{"compound": "Ta", "space_group": "Im3̄m, no. 229", "system": "under uniaxial tension along [100], all other stress components relaxed", "method": "DFT (r2SCAN)", "min. Ta-Ta distance at max. stress (neighbors defined at zero strain) [Å]": 2.93, "longest Ta–Ta bond length at peak stress (bonds as defined in the unstrained crystal) [Å]": 3.84}